Calculated properties

Within DFT-PBEsol, tetragonal NiRhCo8 in P4/m, tetragonal is found to have an energy of mixing ΔE_mix (reference states: RhCo4 and NiCo4, both in space group I4/m) of 3.951 meV atom⁻¹, a Poisson's ratio (Voigt–Reuss–Hill average) of 0.297, a longitudinal wave velocity of the polycrystalline aggregate of 6.262 km s⁻¹, a transverse wave speed cT in a polycrystalline solid of 3.364 km s⁻¹ and a ΘD (elastic) of 505.6 K.